{"compound": "substitutional C at the Si site near the interface between SiO2 and the polar faces of 4H-SiC", "system": "0.8 Å into the 4H-SiC from interface 1, the Si face, (0001), of 4H-SiC against SiO2, at a site bonded to 3 C + 1 O", "method": "DFT (r2SCAN)", "remark": "one site in one model; a metastable level in HSE06; includes a wider rearrangement of the stack; its depth differs with its charge; the same calculation in HSE06 missed its lab check", "Fermi level above the 4H-SiC VBM at which charge states +2 and +1 have equal formation energy [eV]": 0.36, "Fermi level above the 4H-SiC VBM at which charge states +1 and 0 have equal formation energy [eV]": 0.00}